First-principles data

LuCrO4 (space group I4_122, No. 98)
functional: r²SCAN+U
square root of the per-axis mean-square displacement (MSD) of Lu at 298 K: 0.068 angstrom
square root of the per-axis mean-square displacement (MSD) of Cr at 298 K: 0.065 angstrom
square root of the per-axis mean-square displacement (MSD) of O at 298 K: 0.093 angstrom

Fe3(AsO4)2(O2)4 (space group P-1, No. 2)
functional: r²SCAN+U
hole effective mass along the b axis: 2.9 m_e
effective mass of holes at 5° to the bc-plane normal: 23 m_e

YZnGe (space group P63/mmc)
functional: r²SCAN + spin-orbit coupling
remark: The undoped crystal's own electrons and holes change the coefficient by 10 μV/K or more up to 10²¹ per cm³ at 300 K, up to 10²¹ at 600 K and up to 10²¹ at 900 K, and the second set's often at heavier doping and lower temperature too. Those values, of which some even have their sign reversed, hang on the overlap, and on giving electrons and holes the same relaxation time. r2SCAN can close a real gap. HSE06 gives these bands no gap
S (undoped, τ ∝ 1/DOS, 300 K): -2 uV/K
S (undoped, τ ∝ 1/DOS, 600 K): -2 uV/K
S (undoped, τ ∝ 1/DOS, 900 K): -2 uV/K

BaIn2Te2S2 (space group Cccm, No. 66)
functional: r²SCAN+rVV10 and r²SCAN
hole effective mass including the polaron correction: 1.5 m_e

Hg2MnF8 (space group C2/m, No. 12)
functional: r²SCAN + spin-orbit coupling
magnetic anisotropy constant K: 0.0052 MJ/m³
anisotropy energy E_ani: 0.0048 meV per magnetic atom

Ti3MnAl2 (space group Cmmm, No. 65)
functional: r²SCAN
mean spins by Hirshfeld partitioning (Mn): 0.63 μB

Ca2MgWO6 (space group P21/c), Mg on W's site, in the growth that favours it most
functional: r²SCAN with HSE06 band edges
remark: further charges may be stable
energy of formation for net charge 0 with the electron chemical potential at the VBM: 6.68 eV
energy of formation for net charge -1 with the electron chemical potential at the VBM: 8.21 eV
energy of formation for net charge -2 with the electron chemical potential at the VBM: 10.24 eV
energy of formation for net charge -3 with the electron chemical potential at the VBM: 12.29 eV
energy of formation for net charge -4 with the electron chemical potential at the VBM: 15.23 eV

Sc2Au2Zn (space group P4/mbm), 197Au Mössbauer spectrum
functional: r²SCAN
electric quadrupole splitting at the gold nucleus: 2.22 mm/s
electric field gradient Vzz at Au: 20.1 ×10²¹ V/m²
gold electric field gradient (EFG) asymmetry parameter: 0.50

SrHgBe2F8 (space group C2/m, No. 12)
functional: r²SCAN
Hg quadrupolar coupling magnitude: 189 MHz
frequency of the uppermost Hg NQR line: 101 MHz

Pnma SrCaSi(001) on P4/nmm PbClF(001)
functional: r²SCAN+rVV10 with HSE06 band edges
remark: this method missed its lab check
CBM of SrCaSi relative to PbClF: 0.02 eV

Ba6Hf5S16 (space group I4/mmm, No. 139)
functional: HSE06 + spin-orbit coupling
S (undoped, τ ∝ 1/DOS, 600 K): -1116 uV/K

ZnAl2O4 spinel (space group Fd-3m), Li on Zn's site
functional: DD-RSH-CAM
remark: further charges may be stable
(0/+) thermodynamic transition level above the valence band edge: 1.42 eV
(0/+) thermodynamic transition level below the conduction band edge: 6.49 eV

Mo2NiIr (space group Pmm2, No. 25)
functional: r²SCAN
remark: metallic, and in good metals electrons carry most of the heat
electronic part of the thermal conductivity at room temperature derived from the electrical resistivity via the W–F law: 43 W/(m K)
bulk-to-shear modulus ratio: 2.14
vl: 5.99 km s⁻¹
shear sound velocity: 3.21 km s⁻¹
average sound velocity: 3.59 km s⁻¹
Debye temp.: 444 K
minimum phonon thermal conductivity: 1.2 W/(m K)

RuPt2Au (space group R-3m, No. 166)
functional: r²SCAN
electric field gradient Vzz at Ru: 0.80 ×10²¹ V/m²
Ru quadrupolar coupling magnitude: 8.93 MHz
frequency of the uppermost Ru NQR line: 2.68 MHz
electric field gradient Vzz at Pt: 3.86 ×10²¹ V/m²
platinum electric field gradient (EFG) asymmetry parameter: 0.00

MgNb2O6 (space group Pbcn, No. 60), titanium substitutional on niobium (Ti_{Nb}), at the allowed chemical potentials that minimize its formation energy
functional: r²SCAN with HSE06 band edges
formation energy (EF = Eg/2): 0.40 eV

MAX-phase Ti2AlN(0001)/cubic Cu3NbS4(110)
functional: r²SCAN+rVV10
interface dipole Δ: -0.66 eV

LaPdAs (space group P6_3/mmc, No. 194), conduction-band electrons
functional: r²SCAN + spin-orbit coupling
remark: The undoped crystal's own electrons and holes change the coefficient by 10 μV/K or more up to 10²¹ per cm³ at 300 K, up to 10²¹ at 600 K and up to 10²¹ at 900 K, and the second set's often at heavier doping and lower temperature too. Those values, of which some even have their sign reversed, hang on the overlap, and on giving electrons and holes the same relaxation time. r2SCAN can close a real gap. HSE06 gives these bands no gap
Seebeck coefficient at room temperature and a carrier concentration of 1e+18 cm⁻³: -8 uV/K

melt-quenched amorphous In2O3, nitrogen substitutional on oxygen (N_{O}), average over sites
functional: HSE06
remark: this method missed its lab check; a learned potential made the glass
vertical trap level above the valence band edge for q = 0 → +1: -0.04 eV
EC − Et, vertical transition 0 → +1: 2.12 eV
vertical trap level above the valence band edge for q = -1 → 0: 0.56 eV
EC − Et, vertical transition -1 → 0: 1.56 eV

Ba4Ru3O10 (space group I4/mmm)
functional: r²SCAN
quadratic spin-wave dispersion coefficient: 148 meV Å²
micromagnetic exchange stiffness: 1.6 pJ/m

RbHB2P2O9 (space group P2_1/c, No. 14), temperature: 300 K
functional: r²SCAN
median phonon MFP for thermal transport: 2.2 nm
κ-weighted median phonon relaxation time: 1.4 ps

CdIrF6 (space group R-3, No. 148)
functional: r²SCAN
electric field gradient Vzz at Ir: 45.8 ×10²¹ V/m²
iridium electric field gradient (EFG) asymmetry parameter: 0.00
Ir quadrupolar coupling magnitude: 903 MHz
frequency of the uppermost Ir NQR line: 452 MHz

Al2Se5 (space group C2/m, No. 12), mobile holes (h⁺)
functional: HSE06 + spin-orbit coupling
Seebeck coefficient at room temperature and a carrier concentration of 1e+18 cm⁻³: 578 uV/K
Seebeck coefficient at room temperature and a carrier concentration of 1e+19 cm⁻³: 381 uV/K
Seebeck coefficient at room temperature and a carrier concentration of 1e+20 cm⁻³: 197 uV/K
Seebeck coefficient at room temperature and a carrier concentration of 1e+21 cm⁻³: 60 uV/K

cubic Cu3TaS4(110) on rhombohedral BiAlO3(11-20)
functional: r²SCAN+rVV10 with HSE06 band edges
remark: this method missed its lab check
CBM of Cu3TaS4 relative to BiAlO3: 0.89 eV

Ruddlesden–Popper NaNdTiO4 (space group P4/nmm, No. 129), cobalt substitutional on titanium (Co_{Ti}), at the allowed chemical potentials that minimize its formation energy
functional: r²SCAN with HSE06 band edges
remark: further charges may be stable; The perfect crystal gains by a distortion that a defect or a carrier set off in another calculation, so it is probably unstable at 0 K, and these numbers are for the undistorted form
formation energy (EF = Eg/2): 0.79 eV

EuH2 (space group Pnma, No. 62)
functional: r²SCAN+U
θCW: 20 K
experiment: Curie-Weiss temperature 25 K (polycrystal, inverse susceptibility)

MgIr2Ga2 (space group P4/mbm, No. 127)
functional: r²SCAN
electric field gradient Vzz at Ir: 15.4 ×10²¹ V/m²
iridium electric field gradient (EFG) asymmetry parameter: 0.86

ScTiSbO6 (space group P-31c), Nb on Ti's site, in the growth that favours it most
functional: r²SCAN with HSE06 band edges
energy of formation for net charge +1 with the electron chemical potential at the VBM: -2.27 eV
energy of formation for net charge 0 with the electron chemical potential at the VBM: 1.54 eV
energy of formation for net charge -1 with the electron chemical potential at the VBM: 5.58 eV

Bi2O2(SO4) (space group C2/c, No. 15), tin substitutional on bismuth (Sn_{Bi}), at the allowed chemical potentials that minimize its formation energy
functional: r²SCAN with HSE06 band edges
formation energy (EF = Eg/2): 1.12 eV

Ni4Pd3Pt2 (space group C2/m, No. 12)
functional: r²SCAN + spin-orbit coupling
orbital moment per Pt atom for M ∥ [1 0 0.08]: 0.129 μB
orbital moment per Pt atom for M ∥ [0.18 0 1]: 0.128 μB

orthorhombic CaTiO3(001)/cubic CdTe(110)
functional: r²SCAN+rVV10
interface dipole Δ: -0.75 eV

LaPtZnGe2 (space group P4/nmm, No. 129)
functional: r²SCAN
electric field gradient Vzz at Pt: -6.33 ×10²¹ V/m²
platinum electric field gradient (EFG) asymmetry parameter: 0.00

La4IrSn3 (space group Pmm2, No. 25), 193Ir nuclear gamma resonance (NGR) spectrum
functional: r²SCAN
electric quadrupole splitting at the iridium nucleus: -5.16 mm/s
electric field gradient Vzz at Ir: -31.0 ×10²¹ V/m²
iridium electric field gradient (EFG) asymmetry parameter: 0.70